MACE-MPA-0 (machine-learned potential) run on Lu2PdAg in No. 123, +1% strain applied along the [110] axis finished: average volume per atom = 21.7 A^3/atom
PBEsol run on Ru6ZnSi in No. 123, using the Fe6ZnSi cell parameters (remark: doubtful: it relaxed to a cell whose proportions differ from the given one's by over 8%; without LO-TO splitting) finished: highest phonon wavenumber at q = 0 (without LO–TO splitting) = 425 1/cm
rVV10 run on Bi3SbS3Te3 in No. 6 finished: lowest optical-branch frequency at the BZ center (negative for an imaginary mode) = -41.25 1/cm
r2SCAN run on Al5C3N in P63mc, -2% biaxial strain in the (0001) plane finished: strain component in the direction normal to (0001) = 0.635 %
Hartree-Fock run on aluminum niobate (AlNbO4) in No. 30 finished: average volume per atom = 10.0 A^3/atom
PBEsol run on Cu2Hg2In2TeS5 in P1 finished: E_f = -0.36 eV per atom
HSE06 run on Ca2Zn2SeTe3 in Cm finished: computed energy gap = 1.78 eV
LDA run on Rb2Sb2STeSe2 in No. 1 (remark: doubtful) finished: mh* (harmonic average over directions) = 1.996 m_e
PBEsol0 run on Ga5P4Sb in No. 8 finished: computed smallest valence-to-conduction band gap at the same k-point = 2.254 eV
HSE06 run on TiMo3 in No. 71 finished: lowest optical-branch frequency at the BZ center (negative for an imaginary mode) = 187.0 1/cm
rev-vdW-DF2 run on RbScS2 in No. 194 finished: lowest optical-branch frequency at the BZ center (negative for an imaginary mode) = 66.51 1/cm
rMGGAC run on Mg4AuTl in I422 finished: DOS within ~0.2 eV of EF = 0.326 states/eV per atom